1. C at the Mo(110)/α-Al₂O₃(0001) coincidence interface with Al-terminated α-Al₂O₃, most stable site, one solute atom per 0.77 nm², matched at 11:4 surface cells, rotated by 7.1°, Al2O3 strained by 2.4% and -3.9%: r²SCAN (remark: an idealized interface, with no sites tried inside the Al2O3) shortest C–Al interatomic distance involving the solute 2.03 Å, shortest C–Mo interatomic distance involving the solute 2.13 Å, shortest C–O interatomic distance involving the solute 2.63 Å, Bader partial charge of the C impurity atom -1.76 e, Voronoi cell volume of the C solute 11.2 Å^3